First-principles data

| formula | symmetry | system | theory | result |
|---|---|---|---|---|
| Hf3InTi(110) surface | Cmcm, no. 63 | 8.1 Å film | r²SCAN+SOC | density of states within about 0.2 eV of the Fermi level 1.293 states/eV per atom |
| In2La2Pd(010) surface | C2/m, no. 12 | 6.0 Å film | r²SCAN+SOC | density of states within about 0.2 eV of the Fermi level 0.733 states/eV per atom |
| CoNiZr2(010) surface | P21/m, no. 11 | 4.0 Å film | DFT-HSE06 | density of states within about 0.2 eV of the Fermi level 0.760 states/eV per atom |
| AlNi2Pt6 | - | (001) film, about 8 Å thick (on the ordered crystal's own axes), with Rh for the outermost Pt | DFT (LDA) | density of states within about 0.2 eV of the Fermi level 1.717 states/eV per atom |
| Sc2Y3 | - | (001) film, about 8 Å thick ({11-21} on the underlying hexagonal axes) | DFT-PBEsol | density of states within about 0.2 eV of the Fermi level 1.948 states/eV per atom |
| Co2Cr | Cmcm, no. 63 | - | HISS | density of states within about 0.2 eV of the Fermi level 0.608 states/eV per atom |
| BiLu2O2(101) surface | I4/mmm, no. 139 | 3.6 Å film | DFT-PBEsol | density of states within about 0.2 eV of the Fermi level 0.322 states/eV per atom |
| RhRuTiZn | - | (110) film, about 9 Å thick | HISS+SOC | density of states within about 0.2 eV of the Fermi level 0.402 states/eV per atom |
| GaRu2Sc4Zn(11-20) surface | R-3m, no. 166 | 9.1 Å film | DFT-PBEsol | density of states within about 0.2 eV of the Fermi level 0.752 states/eV per atom |
| LaZrPd2Sb2 | P-3m1 | - | optB86b-vdW | density of states within about 0.2 eV of the Fermi level 0.553 states/eV per atom |
| Co3Si(100) surface | Pmmn, no. 59 | 5.9 Å film | DFT-PBEsol | density of states within about 0.2 eV of the Fermi level 1.117 states/eV per atom; spin polarisation near the Fermi level -55.72 %; largest spin moment on one atom 1.366 μB |
| CaHgSn(10-10) surface | P63mc, no. 186 | 16.6 Å film | HSE12s | density of states within about 0.2 eV of the Fermi level 0.262 states/eV per atom |